Formula, Symmetry, System, Method, Remark, Result
SiC, P63mc, 6H polytype, DFT-r2SCAN, -, Bader charge of Si (on the site beside 4 C) 2.76 e; Bader charge of C (on the site beside 4 Si) -2.76 e
clean β-Si3N4(0001) surface, -, "surface Si atom (bonded to 3 N, and to O of the adsorbate; 0.3 Å below the adsorbate-free surface's top heavy atom; one of 3 alike) beside intact adsorbed W(CO)6, coverage 0.67 per nm²", r2SCAN on r2SCAN+rVV10 geometries, "the surface is metastable, as it has a lower form", "Bader charge of Si (ground state) 3.11 e; Bader charge of Si (with the core hole, counting its charge) 3.10 e"
silicon (100) surface in the 2×1 reconstruction with one chlorine atom bonded to each dimer atom, -, "surface Si atom (bonded to 3 Si, and to N of the adsorbate; 1.7 Å below the adsorbate-free surface's top heavy atom) beside reacted Al(NMe2)3 (turned into C6H18AlClN3 (with Cl from the slab, on Si)), coverage 0.85 per nm²", r2SCAN on r2SCAN+rVV10 geometries, other products may be lower, Bader charge of Si (ground state) 0.73 e